Calculations on a neutral W-on-Si antisite (site 1 of 5) in W3MoGeSi7 in Imm2 (36-atom cell) with r2SCAN+SOC yield a DOS within ~0.4 eV of E_F of 0.263 states/eV per atom.

Calculations on W₂Au₁₀Zn₃Pd in Amm2 with DFT (PBEsol) yield a DOS within ~0.4 eV of E_F of 0.486 states/eV per atom and an energy relative to the composition-weighted average of WAu₅Pd₂ and WAu₅Zn₂ in their Fmmm forms of -21.61 meV atom⁻¹.